DFT results

+2 charge state of the peroxide created when holes self-trap in amorphous 1:2:1 In-Ga-Zn oxide, on atoms within a few Å of an O site at the top of the valence band, originally bonded to Zn at 1.89 Å, Zn at 1.92 Å, Zn at 1.94 Å
functional: DFT (r2SCAN)
remark: a learned potential made the glass; not checked against measurements, and a related check on crystals missed; one site in one model; includes a lasting rearrangement of the glass; the holes would rather be in the valence band
transition level below conduction band (+2/0): 1.81 eV
transition level above valence band (+2/0): -0.13 eV

CH₂N* dissociation to HCN* + H* over Si-terminated TiSi(210) (lattice constants b < c < a)
functional: rev-vdW-DF2
remark: not checked against measurements
reaction energy (each species adsorbed separately): 0.50 eV

GaN in the P63mc structure containing 9.2×10²⁰ cadmium impurities per cubic centimeter on 2.08% of the gallium lattice positions, periodic array of neutral dopants, at the undoped r2SCAN lattice, no spin-orbit coupling
functional: DFT (r2SCAN)
remark: the same calculation in HSE06 missed its lab check
optical effective mass along c (undoped host with as many holes in rigid bands): 1.48 m_e
optical effective mass perpendicular to c (undoped host with as many holes in rigid bands): 1.44 m_e

amorphous HfO2 with 6.7 OH per nm², reaction O-H* + HfCp2Cl2 → O-Hf(C5H5)2Cl* + HCl (HfCp2Cl2 = dichlorobis(cyclopentadienyl)hafnium) at a full inhibitor layer of butanethiol (bound by BuSH + OH* → C4H9S* + H2O; 3.3 per nm²), 1.19 nm² cell
functional: HSE06-D3(BJ)//r2SCAN+rVV10
remark: not checked against measurements; a surface atom is drawn up, over an unknown barrier; one patch of a glass that a learned potential made
reaction energy (from the separated reactants to the separated products): 1.16 eV

Cr–Nb pair (neutral atoms, isolated), lowest electronic state found, head-on collision, by centre-of-mass energy
functional: scalar-relativistic r2SCAN
remark: not checked against measurements
distance of closest approach (at 1 eV): 1.564 Å
distance of closest approach (at 3 eV): 1.489 Å
distance of closest approach (at 10 eV): 1.363 Å
distance of closest approach (at 30 eV): 1.203 Å
distance of closest approach (at 100 eV): 0.992 Å
distance of closest approach (at 300 eV): 0.796 Å

amorphous InZnO_x (In/Zn = 1/5), Zn atom (bonded to 4 O at 1.94 to 2.10 Å), defect-free, quenched sample 2
functional: r2SCAN with semicore states
remark: such values missed their lab check; a learned potential made the glass; the sign means little, as η is near 1
quadrupole coupling C_Q of ⁶⁷Zn: 15.2 MHz

gas-phase reaction PtF5 → PtF4 + F
functional: PBE0-D3(BJ)
remark: not checked against measurements; spin-orbit coupling is treated only roughly
reaction enthalpy at 298 K: 127.1 kJ/mol
reaction entropy at 298 K and 1 bar: 130 J/(mol K)

Si₀.₅Ge₀.₅(100)-(2×1), with one Cl on each dimer atom, etch step (*Ge)(*GeCl)(*Si)SiCl + HCl(g) → (*Ge)(*GeCl)SiCl2 + *SiH (HCl breaking the Si-Si back bond), 1.22 nm² cell
functional: r2SCAN+rVV10
remark: one random arrangement of the alloy
zero-point correction to the activation barrier (from the adsorbed state): -0.06 eV
zero-point correction to the transition-state energy (relative to the separated reactants): -0.03 eV
zero-point correction to the adsorption energy before reaction: 0.03 eV
zero-point correction to the reaction energy (from the separated reactants to the product): 0.06 eV

reaction in water in which H₂O₂, acting with the H₃O⁺ cation, oxidizes the Si–Ge bond of SiH₂(GeH₃)-GeH₃ (a molecular model of SiGe), 3 further explicit waters, etchant at 1 mol/L, its parts already together, one-step oxidation
functional: ωB97M-V/SMD//B3LYP-D4
remark: this method missed its lab check
Gibbs energy of the reactant complex relative to the separated reactants (25 °C): 21.2 kJ/mol
Gibbs energy of the transition state relative to the separated reactants (Si-O forms, Ge-O forms, Si-Ge breaks, O-O breaks and 2 H transfers, 25 °C): 131.4 kJ/mol
Gibbs energy of the product complex relative to the separated reactants (25 °C): -411.5 kJ/mol

non-crystalline In–Ga–Zn oxide with [In]:[Ga]:[Zn] = 2:1:3, O atom (bonded to 2 In and 1 Zn; 1.65 Å from the defect) at interstitial H (charge +1; as a hydroxyl; nearest metals Zn at 2.5 Å, In at 2.7 Å, In at 2.7 Å, In at 2.7 Å and Zn at 2.9 Å)
functional: HSE06 on r2SCAN geometries
remark: such values missed their lab check; a learned potential made the glass; includes a lasting rearrangement of the glass
quadrupole coupling C_Q of ¹⁷O: -4.07 MHz

clean Ge(001)-(2×1) apart from the reaction site, reaction BH2* → BH* + H* (decomposition of an adsorbed fragment; the group's H moves to a surface Ge atom that is three or more bonds from its site, and its B atom bonds to a surface Ge atom that is two bonds from its site) at the two atoms of one dimer (Ge-BH2 and Ge-H), 2.56 nm² cell
functional: r2SCAN+rVV10
remark: this method missed its lab check on barriers; a state with two lone dangling bonds may have a lower, spin-polarized form; the surface rearranged as it relaxed
activation barrier: 2.00 eV
reverse barrier: 1.53 eV

wurtzite aluminium nitride, point defect Siᵢ, charge +2, no free-carrier scattering, averaged over directions
functional: HSE06 (partly with r2SCAN force constants) + T-matrix and Boltzmann transport
remark: the same calculation in r2SCAN missed its lab check on dopants that give free carriers; the defect's scattering is probably a little low; rough, as a distortion around the defect is nearly unstable
threshold defect concentration (lowering the lattice thermal conductivity at 300 K by 10%): 2.4e+18 cm⁻³
threshold defect concentration (lowering the lattice thermal conductivity at 300 K by 50%): 4.1e+19 cm⁻³

α-AlF3(01-12) at its fivefold site, reaction AlCl* + F* + SiCl4(g) → AlCl2* + SiFCl3(g) at a top Al atom (originally bonded to 5 F), 1.92 nm² cell
functional: HSE06-D3(BJ)//r2SCAN+rVV10
remark: not checked against measurements; a state may be metastable
reaction energy of the ligand's uptake: 0.01 eV

bare W(110) surface, inhibitor layer of ethanethiol (bound by EtSH → C2H5S* + ½ H2), 1.48 nm² cell, 0.7 molecules per nm²
functional: r2SCAN+rVV10
fraction of the surface covered by the molecules' van der Waals spheres: 0.13
diameter of the widest opening: 10.1 Å
mean height of the molecules' top atoms above the surface: 5.0 Å

bond scission of adsorbed CH₃O that gives HCHO* and H* on copper (111)
functional: optB88-vdW//rev-vdW-DF2
remark: the same calculation in rev-vdW-DF2 missed its lab check
activation barrier from the adsorbed reactant: 1.33 eV

non-crystalline In–Ga–Zn oxide with [In]:[Ga]:[Zn] = 10:1:1, In atom (bonded to 4 O; to 5 O without the defect; 2.54 Å from the defect) at an O vacancy (charge +2; the missing O was bonded to 4 In; nearest metals In at 2.1 Å, In at 2.4 Å, In at 2.6 Å, In at 2.6 Å and Zn at 3.4 Å)
functional: HSE06 on r2SCAN geometries
remark: such values missed their lab check, which had only other elements; a learned potential made the glass
quadrupole coupling C_Q of ¹¹⁵In: -297 MHz